DFT results

fragmentation of adsorbed Si₃H₈ into adsorbed SiH₃SiH₂SiH₂ and one hydrogen adatom on the Si-terminated (111) face of C54 TiSi₂ precovered with bromine at an areal density of 8.8 atoms/nm², 1.36 nm² cell by rev-vdW-DF2 (remark: the layer has a lower arrangement that the search missed; the surface itself rearranges; counts from the reactant's rearranged layer; the top may be too high, as its layer is in a higher form than the reactant's; the search may have missed a lower arrangement of the layer; may include a further rebuilding of the surface; the layer is metastable) => Si–H distance in the transition state, breaking bond 2.01 Å, magnitude of the imaginary frequency at the transition state in the rigid-slab approximation 862 cm⁻¹, net QTAIM charge on the adsorbate in the transition state -0.28 e, ΔE_ZPE‡ for the forward reaction -0.07 eV
the reaction SiH4* → SiH3* + H* on Si-terminated IrSi(011) (axes b < a < c) precovered with 4.4 PF3 per nm², 1.57 nm² cell by rev-vdW-DF2 (remark: the saddle is mainly another motion than the bond's breaking) => Si–H distance in the transition state, breaking bond 1.52 Å, magnitude of the imaginary frequency at the transition state in the rigid-slab approximation 17 cm⁻¹, net QTAIM charge on the adsorbate in the transition state 0.07 e, ΔE_ZPE‡ for the forward reaction 0.00 eV
the reaction cyclo[CH(SiH3)CHCHCHCH]* → cyclo[CH(SiH2)CHCHCHCH]* + H* on Si-terminated ZrSi2(021) (axes c < a < b) by rev-vdW-DF2 (remark: the barrier may be too low, as DFT didn't follow the whole path) => Si–H distance in the transition state, breaking bond 1.90 Å, magnitude of the imaginary frequency at the transition state in the rigid-slab approximation 175 cm⁻¹, net QTAIM charge on the adsorbate in the transition state -1.74 e, ΔE_ZPE‡ for the forward reaction -0.08 eV
dissociation of adsorbed SiH₂I₂ into adsorbed SiHI₂ and H on the Cl-covered, Si-terminated Mo₃Si(110) surface (8.9 Cl nm⁻²), 1.35 nm² cell by rev-vdW-DF2 (remark: the barrier may be too high, as the path starts above the reactants' lowest state; the surface itself rearranges; the layer rearranges into a higher form than its reference, and a lower one may exist) => Si–H distance in the transition state, breaking bond 1.75 Å, magnitude of the imaginary frequency at the transition state in the rigid-slab approximation 18 cm⁻¹, net QTAIM charge on the adsorbate in the transition state -0.12 e, ΔE_ZPE‡ for the forward reaction -0.06 eV